When the breakup of the free negative ion SnOF2⁻ into SnOF and F⁻ fragments is calculated with ωB97M-V//ωB97X-D3(BJ) (remark: not checked against measurements), the E_diss at 0 K is 3.36 eV.
We ran ωB97M-V//ωB97X-D3(BJ) on formation of the H⁺ fragment ion from gaseous GaH(NH2)⁺ by neutral loss of Ga(NH2) (remark: not checked against measurements) and found that its E_diss at 0 K is 7.95 eV.
We ran ωB97M-V//ωB97X-D3(BJ) on the breakup of the free negative ion HSO2⁻ into SO2⁻ and H fragments (remark: not checked against measurements) and found that its E_diss at 0 K is 2.13 eV.
We ran ωB97M-V//ωB97X-D3(BJ) on the gas-phase dissociation BMe(NH2)⁺ → B(NH2)⁺ + CH3 (remark: not checked against measurements) and found that its E_diss at 0 K is 5.96 eV.
When the gas-phase dissociation Zr(CH2tBu)Cl3⁺ (rearranged) → Zr(CH2tBu)Cl2 + Cl⁺ is calculated with ωB97M-V//ωB97X-D3(BJ) (remark: not checked against measurements), the E_diss at 0 K is 9.39 eV.
We ran ωB97M-V//ωB97X-D3(BJ) on the gas-phase dissociation RuCpCl⁻ → RuCl + Cp⁻ (remark: not checked against measurements; unsure, as CCSD(T) disagrees; a ground state's spin is unsure) and found that its E_diss at 0 K is 3.32 eV.
We ran ωB97M-V//ωB97X-D3(BJ) on the gas-phase dissociation ZrCl3(OiPr)⁺ → ZrCl2(OiPr) + Cl⁺ (remark: not checked against measurements) and found that its E_diss at 0 K is 7.89 eV.
We ran ωB97M-V//ωB97X-D3(BJ) on the gas-phase dissociation HfFCl3⁺ → HfFCl2⁺ + Cl (remark: not checked against measurements) and found that its E_diss at 0 K is 1.62 eV.